## Rb₃BiCl₆ [Fm3̄m, no. 225]
rSCAN results
remark: doubtful: it includes the strain energy of another functional's geometry
ΔH_f: -1.8 eV/atom

## ordered In₀.₅Ga₀.₅Se [R3m, no. 160]
r2SCAN+D3(BJ) results
ΔH_f: -0.7 eV/atom

## Ga₂AlAs₂Sb [P3m1, no. 156]
DFT-PBE results
ΔH_f: -0.3 eV/atom

## ordered Mg₀.₅Zn₀.₅O [P3m1, no. 156], P3m1 order with 33% unlike pairs
DFT-PBEsol results
ΔH_f: -2.1 eV/atom

## ordered Mg₀.₅Hg₀.₅Se₀.₅Te₀.₅ [P3m1, no. 156]
MS2 results
remark: doubtful: it includes the strain energy of another functional's geometry
ΔH_f: -0.6 eV/atom

## PtNiGe [P6₃/mmc, no. 194]
DFT-PBEsol results
ΔH_f: -0.3 eV/atom

## SrZrFe4 [F-43m], spins ferromagnetic
RPBE results
remark: doubtful: it includes the strain energy of another functional's geometry
ΔH_f: 0.3 eV/atom

## Co₂Ag₃Cu₁₁ [P3m1, no. 156]
DFT-PBEsol results
remark: doubtful: it includes the strain energy of another functional's geometry
ΔH_f: 0.2 eV/atom